Crystal & Symmetry & System & Functional & Remark & Result \\
\hline
uncovered β-Ga$_{2}$O$_{3}$(010) & - & reaction Hf(NMe2)4 → Hf(NMe2)3* + NMe2* (dissociative adsorption), 1.37 nm² cell & r2SCAN+rVV10 & - & ΔE$_{ZPE}$ of adsorption, prior to reaction 0.09 eV; change in zero-point energy from the separated reactants to the product 0.08 eV \\
gas-phase dissociative ionization e⁻ + AgCp → Ag⁺ + Cp + 2 e⁻ & - & - & PBE0-D3(BJ)//ωB97X-D3(BJ) & not checked against measurements & thermochemical threshold at 0 K 9.06 eV \\
silanol-terminated SiO$_{2}$(101) in the α-cristobalite structure, α$_{OH}$ = 4.9 OH/nm² (single silanols only) & - & reaction O-WF5* + ZnEt2 → O-WEtF4* + ZnEtF (ligand swap with a co-reactant; following O-H* + WF6 → O-WF5* + HF; the grafted W is bonded to one O of the surface), 1.63 nm² cell & rev-vdW-DF2//r2SCAN+rVV10 & not checked against measurements & adsorption energy of the reactant before it reacts (negative values mean binding) -0.56 eV; energy change on going from the separated reactants to the separated products 0.45 eV; reaction energy for the lowest-energy site found, between separated reactants and separated products 0.32 eV; energy of reaction from isolated reactants to adsorbed products, before any product desorbs -0.78 eV; energy needed to release the adsorbed product into the gas phase 1.23 eV \\
gas-phase DEA pathway of AlH$_{3}$(NH$_{3}$) with AlH$_{3}$⁻ as the ionic fragment and NH$_{3}$ as the neutral fragment & - & - & ωB97M-V//ωB97X-D3(BJ) & not checked against measurements & thermochemical threshold at 0 K 0.86 eV \\
2×1-reconstructed Si(001), otherwise H-terminated & - & reaction SiHCl3(g) → SiHCl2* + Cl* (dissociative adsorption; SiHCl2 goes to the Si atom and Cl to the Ga atom) at the two atoms of one dimer (bare Si and bare Ga), 2.36 nm² cell & HSE06-D3(BJ)//r2SCAN+rVV10 & r2SCAN+rVV10 missed its lab check on barriers & activation barrier from the adsorbed state 0.50 eV; apparent activation energy (TS relative to the separated reactants) -0.08 eV; overall energy barrier (largest rise from any state to a later one) 0.50 eV \\
system of two uncharged Sb atoms in free space & - & lowest electronic state found, relative to the separate atoms & scalar-relativistic ωB97M-V & not checked against measurements & energy relative to the separated atoms at R = 0.8 Å 749.1 eV; energy relative to the separated atoms at R = 0.9 Å 478.5 eV; energy relative to the separated atoms at R = 1 Å 303.3 eV; energy relative to the separated atoms at R = 1.1 Å 193.5 eV; energy relative to the separated atoms at R = 1.2 Å 125.1 eV; energy relative to the separated atoms at R = 1.3 Å 82.00 eV \\
freestanding HfO$_{2}$ membrane with (001) faces and 4 cation layers, derived from the monoclinic P21/c polymorph & - & with 2 H2O taken up on each face per 26 Å² cell & PBEsol on r2SCAN+rVV10 geometries & the same calculation in r2SCAN+rVV10 missed its lab check & γ$_{surf}$ (mean of both faces, relative to the crystal and free H2O at 0 K) -0.14 J/m2; energy of adsorption on the initially bare film, per H$_{2}$O (negative when energetically favoured) -1.495 eV \\
interstitial O at the Σ9 (114)[1-10] symmetric tilt grain boundary in bcc W & - & one O atom per 0.21 nm² of boundary, pulled along its normal at 0 K with the lateral lattice held, 34-site bicrystal 4.5 Å across at its narrowest with boundaries 13 Å apart & r2SCAN & not checked against measurements; a rearranged structure's, as its atoms slid first; usually a few % past an instability & theoretical tensile strength (peak normal stress) 27.7 GPa \\
gas-phase reaction Si(OMe)4 + H2S → Si(OMe)3(SH) + MeOH & - & - & CCSD(T)//PBE0-D3(BJ) & not checked against measurements; the barrier from the reactants' complex may be much higher & H$_{TS}$ − ΣH(separated reactants) at 298 K, one step 131.5 kJ mol⁻¹ \\
tetragonal Hf$_{0.5}$Zr$_{0.5}$O$_{2}$:Ge (P42/nmc, Ge at 6.25% of cations) & - & clamped to the polar phase's (111) plane at -2% biaxial strain, in its own lowest orientation, one quasi-random Hf15Zr15Ge2O64 cell & r2SCAN+rVV10 & not checked against measurements; the tetragonal cell is distorted, and is tetragonal only on average & calculated band gap (counting any defect levels) 4.61 eV \\
vitreous LaAlO$_{3}$ & - & reaction La-O + H2O → La-OH + H-O of one molecule with one La-O bond, mean over 2 typical bonds & r2SCAN+rVV10 & barely checked against measurements; a learned potential made the glass; probably about 0.2 eV too low, to judge by coupled cluster on molecules; the search is unsure in glasses with a metal; many such bonds gave no path; the molecule may have easier ways to react; at some sites the attacked bond doesn't fully break; at some sites a higher saddle may lie on the way & transition-state energy relative to the gas-phase molecule and pristine glass 0.12 eV \\
amorphous Al$_{2}$O$_{3}$ with 7.2 OH per nm² plus the O-MoOCl$_{3}$* groups left by O-H* + MoOCl$_{4}$ → O-MoOCl$_{3}$* + HCl & - & H2 adsorbed, 1.11 nm² cell, gas at 10 Pa & transition-state theory on ωB97M-V//r2SCAN+rVV10 & not checked against measurements; one patch of a glass that a learned potential made; the slab has a lower form & common logarithm of the fraction of sites occupied by the intact molecule at equilibrium at 250 °C, disregarding reactions -8.0 \\
O-site N dopant in a-InGaZnO$_{4}$ & - & at an O site originally bonded to Ga at 1.84 Å, Zn at 1.96 Å, In at 2.19 Å & DD-PBE0 & a learned potential made the glass; not checked against measurements, and a related check on crystals missed; a single hole may be bound too weakly; one site in one model; includes a lasting rearrangement of the glass & defect correlation energy U_eff 0.88 eV \\
wurtzite-phase Al$_{0.67}$Sc$_{0.33}$N(0001) layer between two aluminum (111) contacts held at the same potential & - & 10 cation planes thick, ordered alloy with zigzag chains of the rarer cation, fcc Al strained to fit the film, abrupt single-domain model & PBEsol with a finer k-mesh on r2SCAN+rVV10 geometries & the same calculation in HSE06 missed its lab check; an electrode reconstructed & electron Schottky barrier height with polarization pointing away from the interface 0.69 eV; conduction-band offset from the electrode Fermi level (P toward the interface) 0.83 eV; p-type SBH (polarization away from the interface) 2.16 eV; p-type SBH (polarization into the interface) 2.02 eV \\
polar orthorhombic ZrO$_{2}$ & - & copper dopant on a zirconium site (CuZr) & r2SCAN & - & nearest-neighbour distance d$_{NN}$ of Cu (neighbour: O), charge +4 1.80 Å; displacement of Cu from the lattice site in charge state +4 1.06 Å; nearest-neighbour distance d$_{NN}$ of Cu (neighbour: O), charge +3 1.80 Å; displacement of Cu from the lattice site in charge state +3 0.98 Å; nearest-neighbour distance d$_{NN}$ of Cu (neighbour: O), charge +1 1.93 Å; displacement of Cu from the lattice site in charge state +1 0.46 Å \\
tetragonal CaCu$_{4}$Al$_{8}$ & #139 & r2SCAN structure & PBEsol + Boltzmann transport with a constant mean free path & the same calculation in r2SCAN missed its lab check & normal Hall coefficient at 295 K (low field along a, negative for n-type conduction) 5.08 ×10⁻¹⁰ m³/C; ordinary Hall resistivity per unit field ρ$_{H}$/B at 295 K for weak B along c (negative for electron-like conduction) -0.350 ×10⁻¹⁰ m³/C; direction-averaged initial slope dρ_H/dB of the ordinary Hall resistivity at 295 K (negative if electron-like) 3.27 ×10⁻¹⁰ m³/C \\